Computed values

formula; symmetry; case; functional; remark; result
ScGa3N4; Cm; -; r²SCAN; -; "average on-site IFC (Sc) 325 N/m; average on-site IFC (Ga) 267 N/m; average on-site IFC (N) 272 N/m"
Gd7CoI12; #1; calculated at 300 K; r²SCAN+rVV10; -; "phonon thermal conductivity 0.65 W/(m K); phonon thermal conductivity of the isotopically pure crystal 0.65 W/(m K); polycrystalline lattice thermal conductivity (100 nm grain size) 0.50 W/(m K); lattice thermal diffusivity 0.59 mm²/s; CV 1.11 MJ/(m³ K); heat-capacity-weighted anharmonic linewidth-to-frequency ratio in percent 2.1"
BaBi6O4(PO4)4; #2; -; r²SCAN; -; enthalpy of formation -2.09 eV/atom
doubly ordered perovskite NaHoNiWO6; -; -; r²SCAN+U; -; "vibrational Helmholtz energy A_vib at 50 K 65 meV per atom; vibrational Helmholtz energy A_vib at 100 K 63 meV per atom; vibrational Helmholtz energy A_vib at 200 K 53 meV per atom; vibrational Helmholtz energy A_vib at 298 K 36 meV per atom; vibrational Helmholtz energy A_vib at 600 K -53 meV per atom; vibrational Helmholtz energy A_vib at 1000 K -226 meV per atom"
BaSrCu2Se2F2; #99; -; r²SCAN; -; "strongest IR peak position 284 cm^-1; intensity of the strongest IR band 610 km/mol; total infrared intensity 1827 km/mol; max. polar LO freq. 368 cm^-1"
HoVO4; #141; -; r²SCAN; -; max. polar LO freq. 972 cm^-1
ordered MgSe0.75S0.25; #31; -; r²SCAN and r²SCAN+rVV10; -; max. polar LO freq. 383 cm^-1
3R-MoSeS; R3m; -; r²SCAN+SOC; The undoped crystal's own electrons and holes change the coefficient by 10 μV/K or more up to 10¹⁸ per cm³ at 900 K, and the second set's often at heavier doping and lower temperature too. Those values hang on the gap, and on giving electrons and holes the same relaxation time. r2SCAN usually makes a gap too narrow. HSE06 gives these bands a gap of 1.34 eV; "equilibrium electron-hole pair density of the undoped crystal at 600 K 1.4e+16 cm⁻³; equilibrium electron-hole pair density of the undoped crystal at 900 K 6e+17 cm⁻³"
LaIrGe; #109; -; r²SCAN; -; "ωp 2.3 eV; rms Fermi velocity √⟨v_F²⟩ 0.39 ×10⁶ m/s; logarithmic average phonon frequency ω_log 8.9 meV; root-mean-square phonon energy ħω_2 weighted by electron–phonon coupling 12 meV; λ⟨ω²⟩ 51 meV²; phonon energy ħω where cumulative λ(ω) reaches λ/2 8.5 meV"
ordered Hf0.5Zr0.5O2; #109; -; r²SCAN; -; "pressure dependence ∂νi/∂P of the highest-frequency vibration 5.4 cm-1/GPa; Grüneisen parameter of the highest-frequency mode 1.47; lowest mode Grüneisen constant from 50 cm-1 upwards -8.2; volumetric elastic modulus 216 GPa"
langasite-type Ca3Al3NbSi2O14; -; positive charge carriers (holes); r²SCAN+SOC; The holes are so heavy that they may hop rather than move in bands, which the calculation assumes; "300 K Seebeck coefficient when doped to 1e+18 carriers per cubic centimeter 757 μV/K; 300 K Seebeck coefficient when doped to 1e+19 carriers per cubic centimeter 559 μV/K; 300 K Seebeck coefficient when doped to 1e+20 carriers per cubic centimeter 363 μV/K; 300 K Seebeck coefficient when doped to 1e+21 carriers per cubic centimeter 181 μV/K"
BaMnP2S8; #147; calculated at 300 K; r²SCAN; -; "ω at 50% κph accumulation (100 nm grains) 58 cm^-1; ω at 90% κph accumulation (100 nm grains) 217 cm^-1"